First-principles data

Task: estimate the r²SCAN+rVV10 result for the band of the torsion of OH bonded to Hf (one mode per cell) at the reacting site before the step Hf-O-H* + AlMe3 → Hf-O-AlMe2* + CH4 (earlier: HfCl4 binds at O-H and loses Cl as HCl, then H2O replaces the grafted group's Cl with OH, releasing HCl (three times)) on low-cristobalite SiO<sub>2</sub>(101) (single-silanol coverage: 4.9 nm⁻²) (supercell cross-section 1.6 nm²) (remark: such values missed their lab check in r2SCAN+rVV10; less sure, as it couples to atoms that were held).
Answer: harmonic wavenumber 429 cm-1 and harmonic wavenumber with D in place of H 327 cm-1